Computed values

| compound | space group | system | method | remark | result |
|---|---|---|---|---|---|
| TiGe3 | #139 | - | r2SCAN | - | ΔEf 0.04 eV/atom |
| WNiCu2S5 | #1 | - | r²SCAN+rVV10 | - | magnetization M 0.00 Bohr magnetons per atom |
| VFeMnO5 | #36 | - | r²SCAN+U | - | largest atomic magnetic moment 3.93 μ_B; saturation magnetic polarisation Js 0.00 T; E(lowest non-FM order) − E(FM) -111 meV per magnetic atom |
| Al3C2 | #12 | - | r2SCAN | - | mean atomic volume 12.3 Å³/atom |
| CoPd2Sb | #139 | - | r2SCAN | - | calculated energy band gap 0.00 eV |
| AlMn2O2F3 | #7 | - | r²SCAN+U | the magnetic order is undecided | magnetization M 0.31 Bohr magnetons per atom |
| NaSrCd2GeBi | P21/m | - | r²SCAN with spin-orbit coupling | - | signed inversion gap at the r2SCAN level (positive if normal, negative if inverted) -0.46 eV |
| La3Mn2N6 | I4/mmm | - | PBEsol | - | B0 164 GPa |
| MoFeBiSbO7 | #9 | - | r²SCAN+rVV10 | - | calculated energy band gap 0.24 eV |
| NiFe4Ac4Ge7 | #8 | - | r2SCAN | the magnetic order is undecided | magnetization M 0.66 Bohr magnetons per atom |
| Ti3RuGa2Ge3 | Pnma | - | r2SCAN | - | mean atomic volume 15.6 Å³/atom |
| Ag2Cr5V3 | #129 | - | r2SCAN | the magnetic order is undecided | largest atomic magnetic moment 2.30 μ_B; saturation magnetic polarisation Js 0.05 T; modulus of the electron spin polarization P(EF) 49 % |
| Al2Fe4TaSc | #123 | - | r2SCAN | - | rigidity modulus 67 GPa; Young's modulus (Y) 170 GPa |
| La7B | P63/mmc | - | r2SCAN | - | mean atomic volume 35.7 Å³/atom |
| (120) NiTe2 surface | #58 | spin-unpolarized | r²SCAN+rVV10 | - | surface energy σ 0.40 J/m² |
| NbBeRbO4 | #33 | - | G0W0 with the Bethe-Salpeter equation (from r²SCAN) | - | calculated G0W0+BSE optical gap 5.77 eV; lowest direct exciton energy (G0W0+BSE) 5.80 eV; calculated binding energy of the exciton associated with the optical gap 1.29 eV |